Computed values

formula & system & functional & remark & nuclear quadrupole coupling constant C_Q of ⁷¹Ga [MHz] \\
\hline
InGaZnO₄ in a low-density amorphous state at 5.24 g/cm³ & Ga atom (bonded to 4 O; 3.17 Å from the defect) at an O vacancy holding one H (charge +1; as H on metal; the missing O was bonded to 2 In and 1 Zn; nearest metals In at 2.0 Å, In at 2.1 Å, Zn at 2.2 Å, Zn at 3.1 Å and Ga at 3.2 Å) & LAK on r²SCAN geometries & such values missed their lab check; a learned potential made the glass & 22.3 \\